{"formula": "amorphous InGaZnO4 of low density (5.24 g/cm³)", "case": "H atom (of a hydroxyl; nearest O at 1.005 and 1.68 Å; its O has Ga at 1.88 Å (which has 4 O), Zn at 1.93 Å (4 O)) at interstitial H (charge +1; as a hydroxyl; nearest metals Ga at 2.5 Å, Zn at 2.5 Å, Zn at 2.9 Å, In at 3.1 Å and In at 3.4 Å)", "xc": "LAK on r²SCAN geometries", "remark": "such values missed their lab check, which had only other elements; a learned potential made the glass", "²H QCC (C_Q) [MHz]": 0.181, "electric field gradient asymmetry parameter": 0.14}